DFT results

compound; case; method; remark; quadrupole coupling C_Q of ¹⁷O [MHz]
amorphous InGaZnO4 of low density (5.24 g/cm³); O atom (bonded to 2 Ga and 1 Zn at 1.87 to 1.96 Å), defect-free, quenched sample 2; LAK on r2SCAN geometries; "such values missed their lab check; a learned potential made the glass"; 4.31